First-principles data

crystal & symmetry & case & theory & remark & result \\
\hline
SnSi₂Ge₃ & #119 & - & TPSS & - & calculated VBM–CBM gap 0.21 eV \\
K₂ReBr₆ & #225 & on the lattice of K2ReCl6 & HSE06@PBE & - & calculated VBM–CBM gap 2.20 eV \\
GeHfO₃ & #221 & - & MACE-MPA-0 (machine-learned potential) & - & formation energy per atom -2.30 eV atom⁻¹ \\
GaAl2P2As & Imm2 & - & r²SCAN & - & volume 21.2 Å³ per atom \\
CrRuAs₂ & #26 & - & SCAN & - & calculated VBM–CBM gap 0.00 eV \\
Al2TaNbO8 & Cm & +2.4% biaxial strain in the (001) plane & GGA-PBE & - & calculated VBM–CBM gap 3.56 eV \\
CaC₂-III & #12 & - & LDA & - & E − E(I4/mmm) -6.16 meV/atom \\
Mn₃O₄ & #227 & at 8 GPa & r2SCAN+rVV10 & doubtful & DOS within ~0.4 eV of E_F 0.693 states/eV per atom; spin polarisation in the vicinity of the Fermi level -1.43 % \\
CdHfSb₂ & #156 & - & MACE-MPA-0 (machine-learned potential) & without LO-TO splitting & maximum zone-center phonon frequency (no LO-TO splitting) 145 1/cm \\
ZrHfO4 & P21 & - & GGA-PBE & - & formation energy per atom -3.51 eV atom⁻¹ \\
Al3InAs4 & P-43m & +1% uniaxial strain along [110] & GW (G₀W₀@PBE) & - & calculated VBM–CBM gap 1.80 eV \\
In₃GaSe₄ & #156 & +0.5% biaxial strain in the (11-20) plane & PBE+D3(BJ) & - & energy difference ΔE with respect to the unstrained lattice 0.201 meV/atom; average in-plane stress (tensile positive) 0.274 GPa \\